First-principles data

Formula	Symmetry	Method	Result
TaV2Ga	P4/mmm	DFT-r2SCAN	5d orbital population per Ta atom (occupied states) 4.2; occupied Ta 5d band centre relative to E_F -2.18 eV; 3d orbital population per V atom (occupied states) 3.9; occupied V 3d band centre relative to E_F -1.77 eV; 4s orbital population per Ga atom (occupied states) 1.1; occupied Ga 4s band centre relative to E_F -7.25 eV
Zn9Ni3Sc	C2/m	DFT-r2SCAN	3d orbital population per Sc atom (occupied states) 2.2; occupied Sc 3d band centre relative to E_F -1.89 eV; 3d orbital population per Ni atom (occupied states) 9.0; occupied Ni 3d band centre relative to E_F -1.89 eV; 3d orbital population per Zn atom (occupied states) 10; occupied Zn 3d band centre relative to E_F -7.54 eV